DFT results

Calculations on an H atom (neighbours Ga at 1.57 Å (which has 3 O); nearest O at 2.49 and 2.64 Å) at an O vacancy with one H 6.0 Å away (charge 0; as H on metal; the missing O was bonded to 1 In and 2 Ga; the metals nearest to the vacant site are In at 2.0 Å, Zn at 2.2 Å, Ga at 2.5 Å, Ga at 3.0 Å and In at 3.1 Å) in amorphous In-Ga-Zn oxide (In:Ga:Zn = 2:3:1) with r²SCAN (remark: not checked against measurements; a learned potential made the glass; this form is never the stable one in HSE06) yield a ¹H Fermi contact hyperfine coupling of 5.1 MHz, a ¹H hyperfine coupling tensor principal component (smallest in magnitude) of 4.3 MHz, an intermediate-magnitude principal value of the ¹H hyperfine tensor of 4.6 MHz and a principal ¹H hyperfine coupling constant of greatest magnitude of 6.5 MHz.
Calculations on an H atom (neighbours Zn at 1.67 Å (which has 3 O), Zn at 1.74 Å (3 O); nearest O at 2.90 and 2.92 Å) at an O vacancy holding one H (charge 0; as H on metal; the missing O was bonded to 1 Ga and 2 Zn; nearest metals Zn at 1.8 Å, Zn at 2.1 Å, Zn at 2.7 Å, Ga at 2.7 Å and Zn at 2.8 Å) in amorphous GaZnO_x (Ga/Zn = 1/5) with LAK on r2SCAN geometries (remark: not checked against measurements; a learned potential made the glass; this form is never the stable one in HSE06) yield a ¹H Fermi contact hyperfine coupling of 7.0 MHz, a ¹H hyperfine coupling tensor principal component (smallest in magnitude) of 6.0 MHz, an intermediate-magnitude principal value of the ¹H hyperfine tensor of 6.6 MHz and a principal ¹H hyperfine coupling constant of greatest magnitude of 8.6 MHz.
With LAK on r2SCAN geometries, we obtain for an H atom (neighbours Ga at 1.59 Å (which has 3 O), Zn at 1.78 Å (3 O); nearest O at 2.15 and 2.53 Å) at an O vacancy with one H 3.4 Å away (charge 0; as H on metal; the missing O was bonded to 1 In, 2 Ga and 1 Zn; the metals nearest to the vacant site are In at 1.8 Å, Zn at 2.0 Å, Ga at 2.5 Å, Ga at 3.2 Å and Ga at 3.3 Å) in amorphous In-Ga-Zn oxide (In:Ga:Zn = 1:2:1) (remark: not checked against measurements; a learned potential made the glass; this form is never the stable one in HSE06) a ¹H Fermi contact hyperfine coupling of -5.1 MHz, a ¹H hyperfine coupling tensor principal component (smallest in magnitude) of -2.4 MHz, an intermediate-magnitude principal value of the ¹H hyperfine tensor of -6.2 MHz and a principal ¹H hyperfine coupling constant of greatest magnitude of -6.7 MHz.
Calculations on an H atom (neighbours Ga at 1.58 Å (which has 2 O); nearest O at 2.26 and 2.66 Å) at an O vacancy with one H 2.1 Å away (charge 0; as H on metal; the missing O was bonded to 2 Ga; the metals nearest to the vacant site are Ga at 1.2 Å, Ga at 2.2 Å, Ga at 3.2 Å, Ga at 3.5 Å and Ga at 3.5 Å) in Ga2O3 (amorphous) with HSE06 on r2SCAN geometries (remark: not checked against measurements; a learned potential made the glass; this form is never the stable one in HSE06) yield a ¹H Fermi contact hyperfine coupling of 284 MHz, a ¹H hyperfine coupling tensor principal component (smallest in magnitude) of 280 MHz, an intermediate-magnitude principal value of the ¹H hyperfine tensor of 285 MHz and a principal ¹H hyperfine coupling constant of greatest magnitude of 287 MHz.
With r²SCAN, we obtain for an H atom (neighbours Ga at 1.58 Å (which has 3 O), Ga at 1.77 Å (4 O); nearest O at 2.30 and 2.46 Å) at an O vacancy with two H 3.8 and 4.0 Å away (charge +1; as unbonded H and H on metal; the missing O was bonded to 3 Ga; the metals nearest to the vacant site are Ga at 1.7 Å, Ga at 2.1 Å, Ga at 2.5 Å, Ga at 3.0 Å and Ga at 3.4 Å) in amorphous GaZnO_x (Ga/Zn = 5/1) (remark: a learned potential made the glass; this form is never the stable one in HSE06) a ¹H Fermi contact hyperfine coupling of 5.8 MHz, a ¹H hyperfine coupling tensor principal component (smallest in magnitude) of 3.9 MHz, an intermediate-magnitude principal value of the ¹H hyperfine tensor of 4.1 MHz and a principal ¹H hyperfine coupling constant of greatest magnitude of 9.5 MHz.
With LAK on r2SCAN geometries, we obtain for an H atom (neighbours Zn at 1.82 Å (which has 3 O), In at 1.85 Å (4 O); nearest O at 2.33 and 2.58 Å) at an O vacancy holding one H (charge 0; as H on metal; the missing O was bonded to 2 In and 1 Ga; nearest metals In at 1.7 Å, In at 2.1 Å, Ga at 2.9 Å, Zn at 3.0 Å and Ga at 3.1 Å) in low-density a-InGaZnO4 (ρ = 5.53 g/cm³) (remark: not checked against measurements; a learned potential made the glass; it may ionize in a larger cell; this form is never the stable one in HSE06) a ¹H Fermi contact hyperfine coupling of 166 MHz, a ¹H hyperfine coupling tensor principal component (smallest in magnitude) of 163 MHz, an intermediate-magnitude principal value of the ¹H hyperfine tensor of 165 MHz and a principal ¹H hyperfine coupling constant of greatest magnitude of 171 MHz.
Calculations on an H atom (neighbours Ga at 1.61 Å (which has 4 O); nearest O at 2.71 and 2.81 Å) at an O vacancy holding one H (charge 0; as H on metal; the missing O was bonded to 1 In and 2 Ga; nearest metals Ga at 1.9 Å, In at 2.2 Å, Ga at 2.3 Å, Ga at 3.1 Å and Ga at 3.5 Å) in amorphous In-Ga oxide (In:Ga = 1:5) with HSE06 on r2SCAN geometries (remark: not checked against measurements; a learned potential made the glass; this form is never the stable one in HSE06) yield a ¹H Fermi contact hyperfine coupling of 2.5 MHz, a ¹H hyperfine coupling tensor principal component (smallest in magnitude) of 1.7 MHz, an intermediate-magnitude principal value of the ¹H hyperfine tensor of 1.8 MHz and a principal ¹H hyperfine coupling constant of greatest magnitude of 4.2 MHz.
Calculations on an H atom (neighbours Zn at 1.79 Å (which has 4 O), In at 2.03 Å (4 O); nearest O at 2.67 and 2.70 Å) at an O vacancy with one H 2.6 Å away (charge 0; as H on metal; the missing O was bonded to 3 In; the metals nearest to the vacant site are In at 2.0 Å, In at 2.1 Å, In at 2.3 Å, Zn at 3.3 Å and Zn at 3.3 Å) in amorphous InZnO_x (In/Zn = 5/1) with HSE06 on r2SCAN geometries (remark: not checked against measurements; a learned potential made the glass; it may ionize in a larger cell; this form is never the stable one in HSE06) yield a ¹H Fermi contact hyperfine coupling of 29.7 MHz, a ¹H hyperfine coupling tensor principal component (smallest in magnitude) of 28.3 MHz, an intermediate-magnitude principal value of the ¹H hyperfine tensor of 28.5 MHz and a principal ¹H hyperfine coupling constant of greatest magnitude of 32.2 MHz.
Calculations on an H atom (neighbours In at 1.86 Å (which has 4 O), In at 2.14 Å (5 O); nearest O at 2.56 and 2.70 Å) at an O vacancy with one H 2.6 Å away (charge 0; as H on metal; the missing O was bonded to 2 In and 1 Ga; the metals nearest to the vacant site are Ga at 1.9 Å, In at 2.3 Å, In at 2.3 Å, Ga at 3.0 Å and In at 3.4 Å) in amorphous In-Ga oxide (In:Ga = 3:1) with r²SCAN (remark: not checked against measurements; a learned potential made the glass; this form is never the stable one in HSE06) yield a ¹H Fermi contact hyperfine coupling of 92.4 MHz, a ¹H hyperfine coupling tensor principal component (smallest in magnitude) of 90.4 MHz, an intermediate-magnitude principal value of the ¹H hyperfine tensor of 91.0 MHz and a principal ¹H hyperfine coupling constant of greatest magnitude of 95.7 MHz.
With LAK on r2SCAN geometries, we obtain for an H that isn't a hydroxyl's at an O vacancy holding one H (charge 0; with one electron trapped on metals) in amorphous In-Ga-Zn oxide (In:Ga:Zn = 5:1:3) (remark: not checked against measurements; a learned potential made the glass; such forms are almost never the stable ones; most sites may ionize in a larger cell; some sites aren't minima in HSE06; some sites ionize in HSE06) a mean value of the isotropic ¹H hyperfine parameter over 5 sites of 54 MHz, a lowest isotropic hyperfine constant of ¹H across 5 sites of 12 MHz, a maximum isotropic hfc constant for ¹H (5 sites) of 84 MHz and a ¹H isotropic hyperfine coupling (A_iso) scatter (1σ, N = 5 sites) of 32 MHz.
Calculations on an H atom (neighbours Ga at 1.68 Å (which has 2 O), Zn at 1.91 Å (4 O); nearest O at 2.64 and 2.94 Å) at an O vacancy holding one H (charge 0; as H on metal; the missing O was bonded to 1 In, 1 Ga and 1 Zn; nearest metals Ga at 2.1 Å, Zn at 2.2 Å, In at 2.5 Å, Zn at 3.0 Å and Zn at 3.5 Å) in non-crystalline In–Ga–Zn oxide with [In]:[Ga]:[Zn] = 4:2:3 with r²SCAN (remark: not checked against measurements; a learned potential made the glass; it may ionize in a larger cell; this form is never the stable one in HSE06) yield a ¹H Fermi contact hyperfine coupling of 98 MHz, a ¹H hyperfine coupling tensor principal component (smallest in magnitude) of 94.0 MHz, an intermediate-magnitude principal value of the ¹H hyperfine tensor of 96.0 MHz and a principal ¹H hyperfine coupling constant of greatest magnitude of 104 MHz.
With LAK on r2SCAN geometries, we obtain for an H atom (neighbours Zn at 1.63 Å (which has 3 O), Zn at 1.75 Å (3 O); nearest O at 2.62 and 2.75 Å) at an O vacancy holding one H (charge 0; as H on metal; the missing O was bonded to 1 In and 3 Zn; nearest metals Zn at 2.0 Å, Zn at 2.3 Å, Zn at 2.3 Å, In at 2.4 Å and Zn at 2.7 Å) in amorphous InZnO_x (In/Zn = 1/2) (remark: not checked against measurements; a learned potential made the glass; it may ionize in a larger cell; this form is never the stable one in HSE06) a ¹H Fermi contact hyperfine coupling of 28 MHz, a ¹H hyperfine coupling tensor principal component (smallest in magnitude) of 24.5 MHz, an intermediate-magnitude principal value of the ¹H hyperfine tensor of 24.9 MHz and a principal ¹H hyperfine coupling constant of greatest magnitude of 34.5 MHz.